DFT results

When Hf2Zr2Se7Te (space group Cm) is calculated with r2SCAN+D3(BJ), the volume is 26.2 Å^3/atom.
We ran HSE06 on MgScIr₄ (space group F-43m, cubic) (+1% strain applied along the [111] axis) and found that its volume is 16.4 Å^3/atom.
We ran PET-MAD-S 1.6 (machine-learned potential) on Sr₃Zn₂P₄ (space group C2/m, monoclinic) and found that its volume is 22.8 Å^3/atom.
When PbTa₂O₆ (space group P4/mmm, tetragonal) is calculated with PBEsol, the volume is 13.8 Å^3/atom.